DFT results

bare (110) face of NiAl, C atom (bonded to 3 H and C; one of 2 alike) of intact adsorbed HNEt2, areal coverage of 1.08 per square nanometer
functional: r²SCAN+rVV10
C–H bond length: 1.09 angstrom
carbon–carbon bond length: 1.51 angstrom
height relative to the topmost heavy atom of the surface before adsorption: 3.4 angstrom

gas-phase abstraction Rh(MeCp)(chd) + H → Rh(cyclo[C(CH2)CHCHCHCH])(chd) + H2, chd: 1,3-cyclohexadiene
functional: ωB97X-D3(BJ)
activation entropy ΔS‡ at 298 K and 1 bar for the doublet pathway from isolated reactants: -103.7 J/(mol K)
vibrational zero-point component of Δ‡H on the doublet PES referenced to the separated reactants: -6.6 kJ mol⁻¹

IrHF$_5$* dissociation to IrF$_5$* + H* at the (111) surface of iridium
functional: rev-vdW-DF2
stretched Ir-H bond length in the TS geometry (bond breaking): 2.07 angstrom
magnitude of the TS imaginary frequency with the slab atoms held fixed: 518 1/cm
net adsorbate charge at the transition state from Bader analysis: -0.92 e
ΔE$_{ZPE}$‡ for the forward reaction: -0.08 eV

Al_Si substitution in the Ru(0001)/amorphous SiO$_2$/Ru(0001) sandwich containing 1.1 extra O per nm², in a-SiO$_2$, 5.0 Å from the outermost atomic plane of the electrode at interface 1, coordinated by 4 O, 10.5×10¹³ cm⁻²
functional: HSE06 hybrid DFT
remark: one site in one model; includes another atom's leaving its site; run without spin
electrons donated by the defect to the electrode (Bader): -0.67
length of the shortest bond formed by the Al atom, with O: 1.68 angstrom
atoms-in-molecules (AIM) net charge on the aluminum atom: 2.57 e

amorphous oxide with a metal composition of In:Ga:Zn = 2:1:1, O atom (of those within 4 Å) whose 1s level changes most at an O vacancy holding one H (charge -1; with two electrons trapped on metals)
functional: r²SCAN ΔSCF
remark: not checked against measurements; a learned potential made the glass; most sites may ionize in a larger cell; some sites aren't minima in HSE06; some sites include a lasting rearrangement of the glass; most sites are probably less stable than at charge +1
dispersion (1 s.d.) of oxygen 1s core-level shifts among 17 sites: 0.49 eV

Si in Fd-3m, ordered alloy with B on 1 of 32 Si sites, neutral Si31B cell of symmetry I-43m, in tension along [111], other stresses relaxed
functional: r2SCAN meta-GGA
transverse strain along [1-10] at 1% tensile strain: -0.2 %
transverse strain along [1-10] at 2.5% tensile strain: -0.5 %
transverse strain along [1-10] at 5% tensile strain: -0.9 %
transverse strain along [1-10] at 7.5% tensile strain: -1.2 %
transverse strain along [1-10] at 10% tensile strain: -1.4 %
transverse strain along [1-10] at 12.5% tensile strain: -1.6 %

clean Cu(111), reaction HfCl4 → HfCl3* + Cl* at a full inhibitor layer of CF3COOH (bound by CF3COOH → C2O2F3* + ½ H2; 6.1 per nm²), in-plane cell area 1.48 nm², pressure of the gas 10 Pa
functional: transition-state theory on r²SCAN+rVV10
remark: not checked against measurements; the inhibitors move aside, over an unknown barrier; the top may be a constrained point on the way into the layer; with estimated vibrations
lg(r$_{net}$ / s⁻¹) per site, competing pathways excluded, T = 150 °C: -16.2
lg(r$_{net}$ / s⁻¹) per site, competing pathways excluded, T = 250 °C: -13.1
lg(r$_{net}$ / s⁻¹) per site, competing pathways excluded, T = 350 °C: -11.0

wurtzite AlN co-doped with Zn (8.33% of cation sites) and Ti (8.33% of cation sites), unstressed, disorder represented by a single Al$_{40}$Zn$_4$Ti$_4$N$_{48}$ quasirandom cell
functional: GGA-PBEsol
remark: the same calculation in r2SCAN+rVV10 missed its lab check
k$_t$^2: 9.2 %

4H-CSi in P6$_3$mc, hexagonal, pair made of a sulfur-on-carbon substitution and an oxygen-on-carbon substitution (S$_{\mathrm{C}}$–O$_{\mathrm{C}}$), polytype 4H, defect charge +1, local symmetry C1
functional: RPBE at r²SCAN's lattice
remark: may depend on the cell's size and k-points
interatomic distance d_O–Si from the defect O, averaged over 2 adjacent Si atoms: 1.797 angstrom

lutetium-doped wurtzite GaN (8.33% of cation sites), (0001) film, biaxial strain ε = +3%, one quasi-random cation arrangement in a Ga$_{44}$Lu$_4$N$_{48}$ cell
functional: r²SCAN+rVV10
remark: not checked against measurements
ε$_{11}$^S (static, ⊥ c): 10.83
ε$_{33}$^S (static): 11.90

elementary step Ti(NH$_3$)Br$_2$* → TiBr$_2$* + NH$_3$* on TiN(100) with mixed N/Ti termination
functional: optB88-vdW//rev-vdW-DF2
remark: this method puts whole depositions too far uphill
energy of reaction with all species adsorbed separately: 0.03 eV

Sn(NMe2)4 adsorbed on bare anatase TiO2(101), non-dissociative adsorption, θ = 0.52 nm⁻²
functional: r²SCAN+rVV10
remark: not checked against measurements
adsorption energy, negative when adsorption is favourable: -2.50 eV

low-density a-InGaZnO$_4$ model with ρ = 5.24 g·cm⁻³, O atom (bonded to 1 In and 2 Zn; 3.82 Å from the defect) at interstitial H (charge +1; as a hydroxyl; nearest metals Zn at 2.5 Å, Zn at 2.6 Å, Zn at 2.6 Å, In at 2.7 Å and In at 3.2 Å)
functional: r2SCAN meta-GGA
remark: not checked against measurements; a learned potential made the glass; includes a lasting rearrangement of the glass; without the cell's charged background, about 0.2 eV higher per unit of positive charge; with the core hole its sign may differ
initial-state O 1s core-level binding energy shift relative to the O average in the defect-free film: -0.54 eV
initial-state O 1s core-level shift (CLS) from the same atom's binding energy in the pristine structure: 0.05 eV

hydrogenated amorphous silicon, with 10% H (modelled as H12Si108), one CH4 molecule, at one cell's lowest site, centred 2.51 Å from the nearest atom of the undisturbed glass, closest contact H to H 2.25 Å
functional: rev-vdW-DF2 on r²SCAN+rVV10 geometries
remark: not checked against measurements; a learned potential made the glass
energy of solution from the gas phase (negative if energetically favourable): -0.17 eV

saddle point for the gas-phase MoF$_6$ + Al(CH$_3$)$_3$ → Mo(CH$_3$)F$_5$ + Al(CH$_3$)$_2$F ligand-exchange reaction, reaction path with spin multiplicity 1
functional: ωB97X-D3(BJ)
unsigned imaginary frequency ν$_i$: 111 1/cm
Hirshfeld charge of the first reactant fragment: 0.20 e

wurtzite Al$_{0.67}$Sc$_{0.33}$N co-doped with Mg (4.17% of cation sites) and Ti (4.17% of cation sites), unstressed, disorder represented by a single Al$_{28}$Sc$_{16}$Ti$_2$Mg$_2$N$_{48}$ quasirandom cell
functional: r²SCAN+rVV10
crystal density: 3.401 g/cm³
effective polar phonon frequency for E ⊥ c: 606 1/cm
effective frequency of polar phonons polarized along c: 478 1/cm

an extra Ru atom in amorphous AlN, charge +2, Fermi level at mid-gap, mean over cells' lowest sites
functional: PBEsol on r²SCAN geometries
remark: not checked against measurements; a learned potential made the glass
E$_{sol}$ (ref. bulk Ru): 3.75 eV
solution energy (atomic Ru reference): -4.01 eV

CH$_3$C* dissociation to CH$_2$C* + H* on the (110) face of the γ phase of TiAl, Al-terminated
functional: RPBE//rev-vdW-DF2
activation barrier relative to the adsorbed reactant: 1.01 eV

clean W(110), reaction acetone → C3H5O* + H* (by C-H scission), simulation cell cross-section 1.13 nm²
functional: optB88-vdW//r²SCAN+rVV10
remark: r2SCAN+rVV10 missed its lab check on barriers; the adsorbed molecule has a nearly broken bond
reaction barrier from the adsorbed state: 0.58 eV

gaseous GeMe2I, name: iododimethylgermanium
functional: ωB97M-V//ωB97X-D3(BJ)
energy change on structural relaxation of the cation after vertical ionization: -0.97 eV
energy change of the anion on relaxation from the neutral geometry: -0.85 eV

amorphous SiO$_2$ surface with 4.1 OH groups per nm², band of the Si-O stretch of OH bonded to Si (mixed with the bend of OH bonded to Si; the higher in wavenumber of 2 such; one mode per cell) at the reacting site before the step O-H* + O-SiH3* → (O)2SiH2* + H2 (earlier: SiH3(NiPr2) binds at O-H and loses NiPr2 as HNiPr2), supercell cross-section 1.5 nm²
functional: GGA-PBEsol
remark: one small patch, and a learned potential made the glass
d$_{avg}$ of the bonds involved in the stretching mode: 1.604 angstrom

gaseous GeF4(py), name: tetrafluoro(pyridine)germanium
functional: ωB97M-V without VV10//ωB97X-D3(BJ)
total dipole moment: 8.85 D

bixbyite In2O3 in Ia-3, Ti on In's site next to a vacancy of In, charge -1, spin 1/2, on the In site with 6 O at a mean 2.18 Å and the In site with 6 O at a mean 2.19 Å, about C1 symmetry, nucleus: In with 6 O at 2.13 to 2.23 Å, 4.7 Å from the atom with the most spin
functional: DD-PBE0 on HSE06 geometries
remark: this charge is never the stable one; the sign means little, as η is near 1
C$_Q$(¹¹⁵In): -111 MHz

amorphous oxide with a metal composition of In:Ga:Zn = 4:2:3, O atom (bonded to 1 In, 1 Ga and 1 Zn at 1.81 to 2.09 Å), quenched structure 3, no defects
functional: r2SCAN meta-GGA
remark: such values missed their lab check; a learned potential made the glass; the sign means little, as η is near 1
¹⁷O quadrupole coupling C_Q (eQV_zz/h): 4.99 MHz
quadrupolar asymmetry parameter η$_Q$: 0.95

amorphous Si3N4 with 4.3 NH2 and 4.3 NH per nm², reaction N-H* + Ta(NMe2)5 → N-Ta(NMe2)4* + HNMe2 (Ta(NMe2)5 = pentakis(dimethylamido)tantalum), 1.16 nm² cell
functional: HSE06-D3(BJ)//r²SCAN+rVV10
remark: r2SCAN+rVV10 missed its lab check on barriers; its edge-sharing tetrahedra may be unusually reactive; one patch of a glass that a learned potential made; the slab has a lower form
reaction barrier from the adsorbed state: 0.64 eV
saddle-point energy relative to the isolated reactants: -0.52 eV

OSG (SiCOH) with two methyl groups per three Si atoms (modeled as Si$_{27}$C$_{18}$O$_{45}$H$_{54}$), reaction Si-CH3 + H2S → Si-SH + CH4 of one molecule with one Si-CH3 bond, at one 1.84 Å bond picked for a low product, with the attacked Si bonded to 3 O and 1 C, and the leaving C to 3 H and 1 Si at angles of 110°, 111° and 111° to the bond, with the molecule beside it, before it reacts
functional: r²SCAN+rVV10
remark: the glass is a bond-switching model
atoms-in-molecules (AIM) charge on the Si undergoing attack: 3.16 e
Bader charge on the leaving C atom: -0.77 e
Bader charge of the molecule-derived S: 0.04 e
atoms-in-molecules (AIM) net charge of the transferred hydrogen: -0.04 e

Ni(CH$_3$N(CH$_3$)CH$_2$CHN(CH$_3$)CH$_3$)Cl$_2$* → NiCl$_2$* + CH$_3$N(CH$_3$)CH$_2$CHN(CH$_3$)CH$_3$* on the Si-terminated NiSi$_2$(111) surface
functional: RPBE//rev-vdW-DF2
remark: this method puts whole depositions too far uphill
energy of reaction with all species adsorbed separately: -1.53 eV

amorphous hydrogenated silicon carbonitride (a-SiCN:H) containing 39 at.% hydrogen (Si$_{36}$N$_{22}$C$_{28}$H$_{54}$ model), reaction Si-C + NH3 → Si-NH2 + H-C of one molecule with one Si-C bond, for one 1.92 Å Si–C bond selected for low transition-state energy, attacked Si coordinated by 2 N and 2 C, leaving C by 1 H and 3 Si, at 93°, 102° and 146° to the breaking bond
functional: transition-state theory on r²SCAN+rVV10
remark: not checked against measurements; the glass is a bond-switching model; no tunnelling or back reaction
pre-exponential factor including the ZPE term at 25 °C (log10 of the value in s⁻¹): 11.6
log10(k/s⁻¹) at 400 °C, with the molecule already next to the bond: 1.5
reaction rate per bond at 400 °C in equilibrium with a gas reservoir at 1 bar (log10 of the value in s⁻¹): -0.6
pre-exponential factor including the ZPE term at 400 °C (log10 of the value in s⁻¹): 10.7
log10(k/s⁻¹) at 900 °C, with the molecule already next to the bond: 5.2
reaction rate per bond at 900 °C in equilibrium with a gas reservoir at 1 bar (log10 of the value in s⁻¹): 2.0

interstitial C at the metastable form of the coincidence interface of tetragonal MoSi2(110) with O-terminated α-quartz SiO2(0001), one solute atom per 1.59 nm², matched at 9:7 surface cells, rotated by 19°, SiO2 strained by 4.4% and 4%
functional: r2SCAN meta-GGA
remark: not checked against measurements; an idealized interface, with no sites tried inside the SiO2; the partner has distorted; the clean interface may be only metastable; may not be fully relaxed; the host has moments that may be an artifact
segregation energy of the most favorable segregation site, with respect to an interstitial site in bulk MoSi$_2$ (negative for binding): -4.72 eV

dissociation of SeO$_2$Cl into SeO$_2$ and Cl in the gas phase
functional: r²SCAN-D4//ωB97X-D3(BJ)
remark: not checked against measurements
BDE at 0 K: 0.94 eV

free-standing ZrO$_2$ slab (parent phase: non-polar orthorhombic Pbcn, orientation: (100), cation layers: 6), planes indexed in a 5.0 × 5.6 × 5.2 Å lattice, strained by +3% along both in-plane axes, bare surfaces
functional: HSE06 on r²SCAN+rVV10 geometries
remark: not checked against measurements; the Pbcn crystal isn't quite a minimum; the k-mesh can miss a band edge
χ (bulk CBM, two-surface average): 2.66 eV

SiH$_3$ adsorbed on the Si/Ti termination of Ti$_5$Si$_3$(0001)
functional: r²SCAN+rVV10//rev-vdW-DF2
remark: the same calculation in rev-vdW-DF2 missed its lab check; run without spin, with rev-vdW-DF2's change with spin added; the program warned about an electronic state
energy of formation from SiH$_4$(g) and H$_2$(g): -2.19 eV